formula & system & functional & distance from N to its nearest bonded neighbour at the lowest-energy domain-wall site [Å] & q$_{Bader}$(N) at the most stable domain-wall site [e] & minimum N bond length in the lower-energy domain [Å] & Bader charge of N in its preferred domain [e] \\
\hline
N-doped 180° (010) domain wall (N on the O site) in the polar orthorhombic Pca2_1 phase of HfO$_2$ & with the tetragonal pattern kept and the polar layers in register, at -2% biaxial strain across the polar axis, charge -1, defect at (0.25, 0.75, 0.25) of the non-polar parent's cell, 3-fold O site, one defect per 52 Å² of wall & r2SCAN+rVV10 & 2.05 & -1.77 & 1.97 & -1.70 \\